First-principles data

Within r²SCAN+rVV10, KScSe2 (#166) (gap: HSE06, wavelength: 589, thickness: 500) is found to have a calculated Kane energy E_P of the lowest direct interband transition of 2.01 eV. Within r²SCAN+rVV10, Tl3TaS4 (I-43m) (gap: HSE06, wavelength: 589, thickness: 500) is found to have a calculated Kane energy E_P of the lowest direct interband transition of 0.00 eV. Within r²SCAN+rVV10, CsVCl6 (R-3m) (gap: HSE06, wavelength: 577, thickness: 500) is found to have a calculated Kane energy E_P of the lowest direct interband transition of 0.00 eV. Within r²SCAN+rVV10, RbKO (Pnma) (gap: HSE06, wavelength: 589, thickness: 500) is found to have a calculated Kane energy E_P of the lowest direct interband transition of 0.00 eV. BaPdF6 (R-3m) (gap: HSE06, wavelength: 589, thickness: 500) was studied in r²SCAN+rVV10, where its calculated Kane energy E_P of the lowest direct interband transition equals 0.00 eV. scacchite (MnCl2) (R-3m) (gap: HSE06, wavelength: 589, thickness: 500) was studied in r²SCAN+U+rVV10, where its calculated Kane energy E_P of the lowest direct interband transition equals 0.00 eV. Within r²SCAN+rVV10, NaLiBe2As2 (#129) (gap: HSE06, wavelength: 589, thickness: 500) is found to have a calculated Kane energy E_P of the lowest direct interband transition of 0.10 eV. K3PrS3 (#161) (gap: HSE06, wavelength: 589, thickness: 500) was studied in DFT (PBE) (remark: 4f levels left out), where its calculated Kane energy E_P of the lowest direct interband transition equals 1.18 eV.